Computed values

a-Si4O5N2, one H2 molecule, most favorable site in one cell, center to nearest glass atom 3.17 Å before insertion, shortest contact after insertion 2.89 Å for H–O; rev-vdW-DF2 on r²SCAN+rVV10 geometries (remark: not checked against measurements; a learned potential made the glass); solution energy (from the free gas, negative if bound) -0.17 eV
one Zn atom incorporated in the a-SiC:H network with 42% H, net charge +2, Fermi energy at midgap, cell average over ground-state sites; PBEsol on r²SCAN geometries (remark: not checked against measurements; the glass is a bond-switching model; charge or spin leaves the guest in some cells); solution energy (against bulk Zn) 3.96 eV; solution energy (against a free Zn atom) 2.37 eV
iridium (Fm-3m, #225), iodine interstitial defect, energetically favored site, iodine surrounded by 6 Ir, supplied by HI decomposition giving off H2; r²SCAN+rVV10 on rescaled r²SCAN geometries (remark: not checked against measurements; the small cell strains the interstitial, raising its energy); solution energy (without zero-point energy) 12.79 eV; solution energy (with zero-point energy from r2SCAN) 12.83 eV
Pd interstitial in a-Ta36Si14N50, relaxation started from the biggest holes in the network, averaged over sites; PBEsol on r²SCAN geometries (remark: not checked against measurements; a learned potential made the glass; the glass settled further at some sites); solution energy (against bulk Pd) 0.22 eV
extra Mg atom in porous organosilicate dielectric (SiCOH) with 2 CH3 : 3 Si, net charge +2, Fermi energy at midgap, cell average over ground-state sites; DD-PBE0 on r²SCAN geometries (remark: not checked against measurements; the glass is a bond-switching model); solution energy (against a free Mg atom) -2.39 eV
hydrogenated amorphous silicon carbon nitride (SiCN:H) with 39 at.% H (model composition Si36N22C28H54), one NH3 molecule, most favorable site in one cell, center to nearest glass atom 0.33 Å before insertion, shortest contact after insertion 1.80 Å for N–Si; PBE0-D3(BJ) on r²SCAN+rVV10 geometries (remark: not checked against measurements; the glass is a bond-switching model; bonds of the glass change); solution energy (from the free gas, negative if bound) -1.43 eV
IrAl (Pm-3m, #221), phosphorus interstitial defect, most favorable position, P surrounded by 2 Al and 4 Ir atoms, with respect to P in gaseous P2; r²SCAN+rVV10 on rescaled r²SCAN geometries (remark: not checked against measurements; the real crystal is probably full of vacancies, unlike this ideal one; the small cell strains the interstitial, raising its energy); solution energy (without zero-point energy) 5.91 eV; solution energy (with zero-point energy from r2SCAN) 5.97 eV
ruthenium (P6_3/mmc, #194), phosphorus interstitial defect, energetically favored site, phosphorus surrounded by 6 Ru, supplied by PH3 decomposition giving off H2; r2SCAN (remark: not checked against measurements; the small cell strains the interstitial, raising its energy); solution energy (without zero-point energy) 3.37 eV; solution energy (with zero-point energy) 3.23 eV
titanium disilicide (Fddd, #70), zinc-on-silicon substitution, element-rich limits at μi = μi(pure element) or where a vacancy formation energy reaches zero, other compounds neglected; PBEsol on r²SCAN geometries (remark: not checked against measurements); solution energy (Ti-rich, Zn from bulk Zn) 0.30 eV; solution energy (Si-rich, Zn from bulk Zn) 1.30 eV
an extra Al atom in organosilicate glass (SiCOH) with CH2 as a quarter of its bridges, charge +1, Fermi level at mid-gap, mean over cells' lowest sites; r2SCAN (remark: not checked against measurements; the glass is a bond-switching model); solution energy (against bulk Al) 0.95 eV; solution energy (against a free Al atom) -2.63 eV
Rh interstitial in a-Si3N4, net charge +2, Fermi energy at midgap, cell average over ground-state sites; DD-PBE0 on r²SCAN geometries (remark: not checked against measurements; a learned potential made the glass; the guest binds to a flaw of the glass in some cells); solution energy (against a free Rh atom) -1.51 eV
a-Si:H with 10 at.% H (H12Si108 model), one N2 molecule, most favorable site in one cell, center to nearest glass atom 2.22 Å before insertion, shortest contact after insertion 2.42 Å for N–H; PBE0-D3(BJ) on r²SCAN+rVV10 geometries (remark: not checked against measurements; a learned potential made the glass; for the intact gas, which may also react with the glass); solution energy (from the free gas, negative if bound) 0.11 eV
Ti2AlN (P63/mmc), interstitial Ru; PBEsol on r²SCAN geometries (remark: not checked against measurements); solution energy (against bulk Ru) 1.75 eV
titanium trialuminide (I4/mmm, #139), tin-on-aluminum substitution, lowest-energy inequivalent site; optB86b-vdW on r²SCAN geometries (remark: not checked against measurements); solution energy (against bulk Sn and bulk Al) 0.36 eV
a-Nb2O5, one H2 molecule, most favorable site in one cell, center to nearest glass atom 2.59 Å before insertion, shortest contact after insertion 2.38 Å for H–O; r²SCAN+rVV10 (remark: not checked against measurements; a learned potential made the glass); solution energy (from the free gas, negative if bound) -0.07 eV; zero-point correction to the solution energy 0.09 eV
titanium carbide (Fm-3m, #225), copper-on-carbon substitution, element-rich limits at μi = μi(pure element) or where a vacancy formation energy reaches zero, other compounds neglected; PBEsol on r²SCAN geometries (remark: not checked against measurements); solution energy (Ti-rich, Cu from bulk Cu) 2.60 eV; solution energy (C-rich, Cu from bulk Cu) 3.27 eV
cobalt monosilicide (P2_13, #198), fluorine trapped by the silicon vacancy, F neighbouring 6 Co and 3 Si, vacancy creation included, F from HF precursor giving off H2, Si removed to its elemental phase; r²SCAN+rVV10 on rescaled r²SCAN geometries (remark: not checked against measurements); solution energy (without zero-point energy) 5.04 eV; solution energy (with zero-point energy from r2SCAN) 4.96 eV
ruthenium aluminide (Pm-3m, #221), boron trapped by the aluminum vacancy, B coordination: 8 Ru + 6 Al, vacancy E_f included, reference states: α-B (rhombohedral) and pure Al; PBEsol on rescaled r²SCAN geometries (remark: not checked against measurements); solution energy (without zero-point energy) 1.97 eV
CuAl2 (I4/mcm), P trapped at a vacancy of Cu, P next to 2 Cu and 8 Al, including the vacancy's formation, P taken from PH3 with release of H2, removed Cu referred to the pure element; RPBE on rescaled r²SCAN geometries (remark: not checked against measurements); solution energy (without zero-point energy) 0.91 eV; solution energy (with zero-point energy from r2SCAN) 0.72 eV
Co interstitial in a-SiO2, net charge -1, Fermi energy at midgap, cell average over ground-state sites; r2SCAN (remark: not checked against measurements; a learned potential made the glass); solution energy (against bulk Co) 4.83 eV; solution energy (against a free Co atom) 0.20 eV
nickel monoaluminide (Pm-3m, #221), sulfur trapped by the aluminum vacancy, S neighbouring 8 Ni and 6 Al, vacancy creation included, S from H2S precursor giving off H2, Al removed to its elemental phase; r²SCAN+rVV10 on rescaled r²SCAN geometries (remark: not checked against measurements); solution energy (without zero-point energy) 2.76 eV; solution energy (with zero-point energy from r2SCAN) 2.63 eV
a-Si2N2O, one H2 molecule, most favorable site in one cell, center to nearest glass atom 2.46 Å before insertion, shortest contact after insertion 2.21 Å for H–O; r²SCAN+rVV10 (remark: not checked against measurements; a learned potential made the glass); solution energy (from the free gas, negative if bound) 0.03 eV; zero-point correction to the solution energy 0.13 eV
a-SiO2 after densification, one HF molecule, most favorable site in one cell, center to nearest glass atom 2.6 Å before insertion, shortest contact after insertion 1.85 Å for H–O; r²SCAN+rVV10 (remark: not checked against measurements; the glass is a bond-switching model); solution energy (from the free gas, negative if bound) -0.48 eV; zero-point correction to the solution energy 0.07 eV
Ta2AlC (P6_3/mmc, #194), tungsten-on-tantalum substitution; r2SCAN (remark: not checked against measurements); solution energy (against bulk W and bulk Ta) 1.20 eV
a-SiO2 with one OH per six Si and one extra Ru atom, net charge -1, Fermi energy at midgap, cell average over ground-state sites; r²SCAN+rVV10 on r²SCAN geometries (remark: not checked against measurements; the glass is a bond-switching model); solution energy (against bulk Ru) 5.65 eV; solution energy (against a free Ru atom) -1.02 eV
Ti2AlC (P6_3/mmc, #194), hydrogen trapped by the aluminum vacancy, H coordinated by 3 Ti, vacancy formation energy included, H referenced to H2 gas and removed Al to elemental Al; r²SCAN+rVV10 on rescaled r²SCAN geometries (remark: not checked against measurements); solution energy (without zero-point energy) 2.07 eV; solution energy (with zero-point energy from r2SCAN) 2.14 eV
scandium trialuminide (Pm-3m, #221), iron-on-scandium substitution; optB86b-vdW on r²SCAN geometries (remark: not checked against measurements); solution energy (against bulk Fe and bulk Sc) 2.46 eV
B- and P-doped silica glass with B:P:Si = 3:2:14 (simulated as Si28B6P4O75), one N2 molecule, most favorable site in one cell, center to nearest glass atom 3.06 Å before insertion, shortest contact after insertion 3.03 Å for N–O; PBE0-D3(BJ) on r²SCAN+rVV10 geometries (remark: not checked against measurements; the glass is a bond-switching model); solution energy (from the free gas, negative if bound) -0.23 eV
dititanium nitride (P4_2/mnm, #136), tin-on-nitrogen substitution; RPBE on r²SCAN geometries (remark: not checked against measurements); solution energy (against bulk Sn and N2) 8.70 eV
amorphous SiOCN with 11% H (modelled as Si40O40N18C10H14), one Ar atom, at one cell's lowest site, centred 2.72 Å from the nearest atom of the undisturbed glass, closest contact Ar to H 2.73 Å; PBE0-D3(BJ) on r²SCAN+rVV10 geometries (remark: not checked against measurements; the glass is a bond-switching model); solution energy (from the free gas, negative if bound) -0.25 eV
Ru interstitial in a-La2Si2O7, net charge +1, Fermi energy at midgap, cell average over ground-state sites; HSE06 on r²SCAN geometries (remark: not checked against measurements; a learned potential made the glass); solution energy (against a free Ru atom) -2.77 eV
TiN (Fm-3m), Fe on Ti's site, rich limits set by the pure elements or spontaneous vacancies, ignoring other compounds; optB86b-vdW on r²SCAN geometries (remark: not checked against measurements); solution energy (Ti-rich, Fe from bulk Fe) 2.98 eV; solution energy (N-rich, Fe from bulk Fe) 0.46 eV